Simulation summary

PBEsol run on Si: the Si(001) surface with 1 Al and 3 H added, structure a361eb finished: energy referenced to the starting point = -1.40 eV
r2SCAN meta-GGA run on Al2O3: the α-Al2O3(0001) surface with 2 Cl and 2 H added, structure 9530a8 finished: energy referenced to the starting point = -1.88 eV
PBEsol run on SiC: 4H-SiC with 2 C and 1 O added, and 1 Si removed, structure 436d65 finished: energy referenced to the starting point = 0.05 eV
PBEsol run on HfO2: monoclinic HfO2 with 1 O and 4 H added, in charge state +2, structure d2d606 finished: energy referenced to the starting point = -0.09 eV
PBEsol run on SiO2: α-quartz with 1 B, 1 Na and 1 H added, and 1 O removed, in charge state +2, structure b1a4ec finished: energy referenced to the starting point = -3.60 eV
PBEsol run on InP: InP with 1 Be, 1 Mg and 2 H added, and 2 In removed, structure fbc613 finished: energy referenced to the starting point = 0.09 eV
PBEsol run on Ge: the Ge(001) surface with 3 O and 2 H added, structure a63769 finished: energy referenced to the starting point = -2.69 eV
PBEsol run on AlN: AlN with 1 O and 2 Si added, and 2 Al removed, in charge state −2, structure 33f1de finished: energy referenced to the starting point = -1.72 eV
PBEsol run on Cu: the Cu(111) surface with 1 Cl, 2 Cu and 1 S added, structure fe64d2 finished: energy referenced to the starting point = -0.12 eV
PBEsol run on TiN: the TiN(001) surface with 1 Cl and 2 H added, and 1 N removed, structure 3fb9c3 finished: energy referenced to the starting point = 0.37 eV
r2SCAN meta-GGA run on MoS2: monolayer MoS2 with 1 C and 1 H added, and 3 S removed, structure 6b48bc finished: energy referenced to the starting point = 0.47 eV
PBEsol run on ZrO2: monoclinic ZrO2 with 2 Cl and 1 F added, and 2 O removed, in charge state +1, structure 3c6076 finished: energy referenced to the starting point = -1.96 eV